Co$_{2}$HfSi (Cmcm) by r²SCAN → shear modulus 115 GPa, Young's modulus 283 GPa
La3SbHO2Cl (P4/nmm) by r2SCAN+rVV10 → shear modulus 30 GPa, Young's modulus 79 GPa
ScMo$_{3}$N$_{6}$ (P6$_{3}$/mcm) by r²SCAN → shear modulus 194 GPa, Young's modulus 476 GPa
Sr$_{2}$Ca$_{5}$Cd$_{2}$Se$_{3}$S$_{6}$ (P$\bar{3}$m1) by r2SCAN+rVV10 → shear modulus 37 GPa, Young's modulus 93 GPa
Hf$_{9}$Ta$_{7}$N$_{24}$ (R3) by r²SCAN → shear modulus 119 GPa, Young's modulus 310 GPa
Ni$_{3}$InN (P6$_{3}$/mmc) by r²SCAN → shear modulus 61 GPa, Young's modulus 161 GPa
Sc$_{5}$SiN$_{5}$ (P4/mmm) by r²SCAN → shear modulus 154 GPa, Young's modulus 367 GPa
NbWC (P4/nmm) by r²SCAN → shear modulus 157 GPa, Young's modulus 399 GPa
Ag2MgSiTe4 (I-4, tetragonal) by r2SCAN+rVV10 → shear modulus 14 GPa, Young's modulus 37 GPa
Li$_{2}$RhBi (F$\bar{4}$3m) by r2SCAN+rVV10 → shear modulus 27 GPa, Young's modulus 73 GPa
Ir$_{5}$B$_{2}$P (I4/mcm) by r²SCAN → shear modulus 133 GPa, Young's modulus 348 GPa
MgNi$_{2}$H$_{3}$ (Cmce) by r²SCAN → shear modulus 63 GPa, Young's modulus 163 GPa
Ga$_{2}$TiIr$_{3}$O$_{12}$ (Cmmm) by r²SCAN → shear modulus 104 GPa, Young's modulus 273 GPa
Na2Pd2N (P4/mmm) by r²SCAN → shear modulus 25 GPa, Young's modulus 67 GPa
LaPdPt$_{2}$ (R$\bar{3}$m) by PBEsol → shear modulus 56 GPa, Young's modulus 151 GPa
AcNiC$_{2}$ (Cc) by r²SCAN → shear modulus 60 GPa, Young's modulus 156 GPa
LaTi$_{3}$NbN$_{5}$ (Pmmn) by PBEsol → shear modulus 126 GPa, Young's modulus 323 GPa
LuScC (R-3m) by r²SCAN → shear modulus 49 GPa, Young's modulus 122 GPa
Ba$_{6}$Ag$_{5}$ (Immm) by r²SCAN → shear modulus 10 GPa, Young's modulus 26 GPa
Mg14ZnSn (P-6m2) by r²SCAN → shear modulus 20 GPa, Young's modulus 52 GPa
PbCrO4 (I41/amd) by r²SCAN → shear modulus 15 GPa, Young's modulus 42 GPa
delafossite AgScO2 (R-3m) by r²SCAN → shear modulus 40 GPa, Young's modulus 109 GPa
CuAs2O4 (P42/mbc) by r2SCAN+U+rVV10 → shear modulus 19 GPa, Young's modulus 50 GPa
NbPd$_{2}$ (Immm) by r²SCAN → shear modulus 80 GPa, Young's modulus 214 GPa